low-density non-crystalline InGaZnO4 (mass density 5.53 g/cm³), O atom (bonded to 1 In and 2 Ga; 3.18 Å from the defect) at interstitial H (charge +1; as a hydroxyl; nearest metals Zn at 2.3 Å, Ga at 2.5 Å, In at 2.6 Å, Zn at 2.8 Å and In at 2.9 Å) / LAK on r²SCAN geometries (remark: such values missed their lab check; a learned potential made the glass) / ¹⁷O quadrupolar coupling constant C_Q 5.28 MHz